First-principles data

Task: estimate the r²SCAN+U result for mercury ferrite (HgFe₂O₄) [Fd3̄m].
Answer: mean atomic volume 12.2 Å^3/atom

Q: What does vdW-DF3-opt2 give for AsB₂Hf₂ [R3̄m]?
A: The mean atomic volume is 13.4 Å^3/atom.

Task: estimate the r2SCAN result for Co₄Pt [I4/m].
Answer: mean atomic volume 11.9 Å^3/atom

Q: What does r2SCAN give for Ba₂F₃₄Mg₁₁Sb₂Tl₂ [P1̄]?
A: The mean atomic volume is 13.0 Å^3/atom.